Compound & System & Functional & Remark & Result \\
\hline
SiBr* dissociation to Br* and Si* on the Mo(110) surface & - & harmonic transition-state theory on r²SCAN+rVV10//rev-vdW-DF2 & the same calculation in rev-vdW-DF2 missed its lab check on barriers; the saddle is mainly another motion than the bond's breaking & log10 of the forward rate constant in s⁻¹ at 200 °C 9.3; log10 of the forward rate constant in s⁻¹ at 300 °C 9.8; log10 of the forward rate constant in s⁻¹ at 400 °C 10.2; log10 of the backward rate constant in site⁻¹ s⁻¹ at 300 °C and unit coverages 0.6 \\
the reaction Ru(cyclo[CH2CHCHCHCHCH])(cymene)* → Ru(cymene)* + cyclo[CH2CHCHCHCHCH]* on Ru(0001) & cymene: p-cymene & harmonic transition-state theory on RPBE//rev-vdW-DF2 & the barrier may be far too high, as the path may not begin at the reactant's lowest pose; no saddle, as the path falls straight to the products & log10 of the forward rate constant in s⁻¹ at 200 °C 10.8; log10 of the forward rate constant in s⁻¹ at 300 °C 11.3; log10 of the forward rate constant in s⁻¹ at 400 °C 11.6; log10 of the backward rate constant in site⁻¹ s⁻¹ at 300 °C and unit coverages -5.1 \\
the reaction TaH3(Cp)* → TaH2(Cp)* + H* on N-terminated ε-TaN(10-11) & - & harmonic transition-state theory on r²SCAN+rVV10//rev-vdW-DF2 & the same calculation in rev-vdW-DF2 missed its lab check on barriers & log10 of the forward rate constant in s⁻¹ at 200 °C 7.1; log10 of the forward rate constant in s⁻¹ at 300 °C 8.2; log10 of the forward rate constant in s⁻¹ at 400 °C 9.1; log10 of the backward rate constant in site⁻¹ s⁻¹ at 300 °C and unit coverages 3.5 \\
the reaction Al(CH3CH(CH3)O)Cl2* → AlCl2* + CH3CH(CH3)O* on Al-terminated γ-TiAl(110) & - & harmonic transition-state theory on rev-vdW-DF2 & this method missed its lab check on barriers & log10 of the forward rate constant in s⁻¹ at 200 °C 4.4; log10 of the forward rate constant in s⁻¹ at 300 °C 6.0; log10 of the forward rate constant in s⁻¹ at 400 °C 7.0; log10 of the backward rate constant in site⁻¹ s⁻¹ at 300 °C and unit coverages 8.9; log10 of the fraction of gas-phase collisions with the surface that lead to reaction at 300 °C 0.0 \\
O-assisted conversion of the EtCp ligand on Ni(111) (EtCp* + O* → cyclo[C(CHCH3)CHCHCHCH]* + OH*) & - & harmonic transition-state theory on RPBE//rev-vdW-DF2 & the barrier may be too low, as DFT didn't follow the whole path & log10 of the site-normalized forward rate constant in s⁻¹ at unit coverages, 200 °C 2.9; log10 of the site-normalized forward rate constant in s⁻¹ at unit coverages, 300 °C 4.6; log10 of the site-normalized forward rate constant in s⁻¹ at unit coverages, 400 °C 5.8; log10 of the backward rate constant in site⁻¹ s⁻¹ at 300 °C and unit coverages 6.3 \\
MoO(NH2)Cl*-to-MoO(HCl)(NH)* conversion on Mo/N-terminated beta-Mo2N(001) & - & harmonic transition-state theory on RPBE//rev-vdW-DF2 & - & log10 of the forward rate constant in s⁻¹ at 200 °C -13.2; log10 of the forward rate constant in s⁻¹ at 300 °C -8.4; log10 of the forward rate constant in s⁻¹ at 400 °C -5.0; log10 of the reverse rate constant in s⁻¹ at 300 °C 3.1 \\
scission of surface-bound Al(C2H5)3Cl into surface-bound Al(C2H5)2Cl and C2H5 on the Al/Co termination of CoAl(110) & - & harmonic transition-state theory on RPBE//rev-vdW-DF2 & close to its periodic image, so may depend on the cell's size; the barrier may be too low, as DFT didn't follow the whole path & log10 of the forward rate constant in s⁻¹ at 200 °C 12.5; log10 of the forward rate constant in s⁻¹ at 300 °C 12.6; log10 of the forward rate constant in s⁻¹ at 400 °C 12.7; log10 of the backward rate constant in site⁻¹ s⁻¹ at 300 °C and unit coverages 1.1 \\
*AlH2F → *AlH2 + *F on the Al/Rh-terminated RhAl(110) facet & - & harmonic transition-state theory on optB88-vdW//rev-vdW-DF2 & the same calculation in rev-vdW-DF2 missed its lab check on barriers; the saddle has no imaginary mode on a rigid slab & log10 of the forward rate constant in s⁻¹ at 200 °C -1.7; log10 of the forward rate constant in s⁻¹ at 300 °C 0.6; log10 of the forward rate constant in s⁻¹ at 400 °C 2.3; log10 of the backward rate constant in site⁻¹ s⁻¹ at 300 °C and unit coverages 10.0; log10 of the fraction of gas-phase collisions with the surface that lead to reaction at 300 °C 0.0 \\
CH3C(C)CH* dissociation into CH3CC* and CH* on W(110) & - & harmonic transition-state theory on RPBE//rev-vdW-DF2 & - & log10 of the forward rate constant in s⁻¹ at 200 °C 7.7; log10 of the forward rate constant in s⁻¹ at 300 °C 8.6; log10 of the forward rate constant in s⁻¹ at 400 °C 9.2; log10 of the backward rate constant in site⁻¹ s⁻¹ at 300 °C and unit coverages -2.5 \\
SiHBr(ads) → SiBr(ads) + H(ads) on C54-TiSi2(131) (Si/Ti termination, a < b < c) & - & harmonic transition-state theory on RPBE//rev-vdW-DF2 & further bonds break past the saddle & log10 of the forward rate constant in s⁻¹ at 200 °C 5.0; log10 of the forward rate constant in s⁻¹ at 300 °C 6.6; log10 of the forward rate constant in s⁻¹ at 400 °C 7.7 \\
the reaction CH3N(CH3)CCH* → N(CH3)2* + CHC* on Al/Ni-terminated NiAl(110) & - & harmonic transition-state theory on optB88-vdW//rev-vdW-DF2 & the same calculation in rev-vdW-DF2 missed its lab check on barriers & log10 of the forward rate constant in s⁻¹ at 200 °C 6.4; log10 of the forward rate constant in s⁻¹ at 300 °C 7.5; log10 of the forward rate constant in s⁻¹ at 400 °C 8.4; log10 of the backward rate constant in site⁻¹ s⁻¹ at 300 °C and unit coverages 9.4; log10 of the fraction of gas-phase collisions with the surface that lead to reaction at 300 °C 0.0 \\
reaction Rh(EtCp)* → Rh(cyclo[C(CHCH3)CHCHCHCH])* + H* on Rh(111) precovered with 4.0 N per nm² & cell cross-section 1.01 nm^2 & harmonic transition-state theory on RPBE//rev-vdW-DF2 & - & log10 of the forward rate constant in s⁻¹ at 200 °C -1.1; log10 of the forward rate constant in s⁻¹ at 300 °C 1.3; log10 of the forward rate constant in s⁻¹ at 400 °C 2.9; log10 of the backward rate constant in site⁻¹ s⁻¹ at 300 °C and unit coverages 8.2 \\
H–I bond scission in HI* to give H* and I* on Si-terminated hexagonal MoSi2(10-11) & - & harmonic transition-state theory on RPBE//rev-vdW-DF2 & - & log10 of the forward rate constant in s⁻¹ at 200 °C 11.1; log10 of the forward rate constant in s⁻¹ at 300 °C 11.2; log10 of the forward rate constant in s⁻¹ at 400 °C 11.3; log10 of the fraction of gas-phase collisions with the surface that lead to reaction at 300 °C -4.3 \\
dissociation of H from adsorbed SiH2OC(CH3)(CHC(CH3)(O)), leaving SiHOC(CH3)(CHC(CH3)(O))* with H* also adsorbed, at Cu(111) & - & harmonic transition-state theory on optB88-vdW//rev-vdW-DF2 & the same calculation in rev-vdW-DF2 missed its lab check on barriers & log10 of the forward rate constant in s⁻¹ at 200 °C 9.3; log10 of the forward rate constant in s⁻¹ at 300 °C 9.9; log10 of the forward rate constant in s⁻¹ at 400 °C 10.4; log10 of the backward rate constant in site⁻¹ s⁻¹ at 300 °C and unit coverages 11.4 \\
dissociation of Al(N(CH3)2)(CH3)* into Al(CH3)* and N(CH3)2* on Al-terminated Al3Ti(110) & - & harmonic transition-state theory on r²SCAN+rVV10//rev-vdW-DF2 & the same calculation in rev-vdW-DF2 missed its lab check on barriers & log10 of the forward rate constant in s⁻¹ at 200 °C 4.4; log10 of the forward rate constant in s⁻¹ at 300 °C 6.0; log10 of the forward rate constant in s⁻¹ at 400 °C 7.0; log10 of the backward rate constant in site⁻¹ s⁻¹ at 300 °C and unit coverages 7.6 \\
elementary step N2* → 2N* on Ir(111) in the presence of 7.8 NH* per nm² & cell cross-section 1.03 nm^2 & harmonic transition-state theory on rev-vdW-DF2 & this method missed its lab check on clean surfaces' barriers; the layer rearranges into a higher form than its reference, and a lower one may exist & log10 of the forward rate constant in s⁻¹ at 200 °C -24.6; log10 of the forward rate constant in s⁻¹ at 300 °C -18.2; log10 of the forward rate constant in s⁻¹ at 400 °C -13.7; log10 of the backward rate constant in site⁻¹ s⁻¹ at 300 °C and unit coverages -2.7; base-10 logarithm of the reaction probability per incident gas molecule at 300 °C, if not blocked by the layer -30.4 \\
elementary step Al(C2H5)2F* + * → Al(C2H5)F* + C2H5* on Al-terminated Al3Ta(110) & - & harmonic transition-state theory on RPBE//rev-vdW-DF2 & - & log10 of the forward rate constant in s⁻¹ at 200 °C 12.5; log10 of the forward rate constant in s⁻¹ at 300 °C 12.5; log10 of the forward rate constant in s⁻¹ at 400 °C 12.6; log10 of the backward rate constant in site⁻¹ s⁻¹ at 300 °C and unit coverages 11.9; log10 of the fraction of gas-phase collisions with the surface that lead to reaction at 300 °C -0.8 \\
elementary step CHNH* + * → CH* + NH* on Si-terminated CoSi2(111) & - & harmonic transition-state theory on r²SCAN+rVV10//rev-vdW-DF2 & the same calculation in rev-vdW-DF2 missed its lab check on barriers & log10 of the forward rate constant in s⁻¹ at 200 °C -2.6; log10 of the forward rate constant in s⁻¹ at 300 °C 0.2; log10 of the forward rate constant in s⁻¹ at 400 °C 2.2; log10 of the backward rate constant in site⁻¹ s⁻¹ at 300 °C and unit coverages 9.2 \\
the reaction Cu(P(CH3)3)(Cp)* → Cu(Cp)* + P(CH3)3* on Al-terminated θ-CuAl2(001) & - & harmonic transition-state theory on RPBE//rev-vdW-DF2 & - & log10 of the forward rate constant in s⁻¹ at 200 °C 8.2; log10 of the forward rate constant in s⁻¹ at 300 °C 9.0; log10 of the forward rate constant in s⁻¹ at 400 °C 9.5; log10 of the backward rate constant in site⁻¹ s⁻¹ at 300 °C and unit coverages 2.9; log10 of the fraction of gas-phase collisions with the surface that lead to reaction at 300 °C -5.3 \\
decomposition of surface-bound cyclo[CH(SiH3)CHCHCHCH] to surface cyclopentadienyl and surface SiH3 on Mo3Si(110) terminated by Si & - & harmonic transition-state theory on optB88-vdW//rev-vdW-DF2 & the same calculation in rev-vdW-DF2 missed its lab check on barriers & log10 of the forward rate constant in s⁻¹ at 200 °C 9.7; log10 of the forward rate constant in s⁻¹ at 300 °C 10.4; log10 of the forward rate constant in s⁻¹ at 400 °C 10.9; log10 of the backward rate constant in site⁻¹ s⁻¹ at 300 °C and unit coverages 9.4; log10 of the fraction of gas-phase collisions with the surface that lead to reaction at 300 °C 0.0 \\
dissociation of adsorbed WOF4 into WF4* and O* on Si-terminated t-WSi2(112) (tetragonal) & - & harmonic transition-state theory on optB88-vdW//rev-vdW-DF2 & the same calculation in rev-vdW-DF2 missed its lab check on barriers; a lower path, on which other bonds change too, may exist; only an estimate, as no saddle converged & log10 of the forward rate constant in s⁻¹ at 200 °C -2.7; log10 of the forward rate constant in s⁻¹ at 300 °C -0.2; log10 of the forward rate constant in s⁻¹ at 400 °C 1.6; log10 of the fraction of gas-phase collisions with the surface that lead to reaction at 300 °C -10.7 \\
elementary step *AlF + *H → *Al + *HF on the Al-terminated (100) surface of RuAl & - & harmonic transition-state theory on r²SCAN+rVV10//rev-vdW-DF2 & the same calculation in rev-vdW-DF2 missed its lab check on barriers; a lower path, on which other bonds change too, may exist; a lower minimum lies just before the saddle & log10 of the site-normalized forward rate constant in s⁻¹ at unit coverages, 200 °C -12.6; log10 of the site-normalized forward rate constant in s⁻¹ at unit coverages, 300 °C -8.1; log10 of the site-normalized forward rate constant in s⁻¹ at unit coverages, 400 °C -4.8 \\